DFT results

gas-phase ligand exchange NbH3Cp2 + Al(CH3)3 → NbH2(CH3)Cp2 + AlH(CH3)2 by ωB97X-D3(BJ) => Nb–H bond distance (reacting bond, first reactant) 1.74 Å, Mayer bond order (MBO) of the reactive Nb–H bond in the first reactant 0.85, net charge on the Nb atom in reactant 1 by Hirshfeld partitioning 0.41 e, second reactant's reacting Al–C bond length 1.96 Å, Mayer's bond order for the reacting aluminum-carbon bond in the second-listed reactant 1.05, aluminum partial charge in reactant 2 (Hirshfeld scheme) 0.59 e